Crystal, Space group, System, Functional, Remark, Electronic density of states near the Fermi level (within about 0.4 eV) [states/eV per atom]
tetragonal intermetallic Au14ZnIn, "P4/mmm, No. 123", "Pd on the Au site (site 2 of 5), 1 in every 28 substituted", r²SCAN, -, 0.311
tetragonal intermetallic Ta2WAl, "P4/mmm, No. 123", -, LAK, -, 0.476
Ti6PdAu, Pm-3, "Li substituting for Pd, 1 in 4", r²SCAN, -, 1.153
triclinic Ge2SbTe4, "P-1, No. 2", "Cl on the Te site (5-fold site), 1 in every 20 substituted", AM05, -, 0.335
SrAg3Ga9, P-1, "neutral Ga vacancy (10-fold site), 26-atom cell", PBEsol+D3(BJ), -, 0.324
SrCaBi6, P4/mmm, "neutral Bi-on-Ca antisite, 32-atom cell", r²SCAN, doubtful, 0.565
rhombohedral GeSi8C, "R3m, No. 160", "Ga on the Si site (site 1 of 8), 1 in every 32 substituted", r²SCAN, -, 0.085
Ta3IrRh2, P4/mmm, "neutral Ta vacancy (next to 4 Ir, 4 Rh and 4 Ta), 24-atom cell", r2SCAN-L, -, 0.757
monoclinic AlGaNAs, "Cm, No. 8", "Pb on the Ga site (next to 3 N), 1 in every 9 substituted", r²SCAN, -, 0.110
beta-PbLi, -, -, PBEsol+SOC, -, 0.352
tetragonal intermetallic Mo5Ag2, "I4/mmm, No. 139", -, PBEsol, -, 0.801
trigonal intermetallic AgZn7Ga4, "P-3m1, No. 164", "neutral Ag vacancy, supercell size: 48 atoms", N12, -, 0.318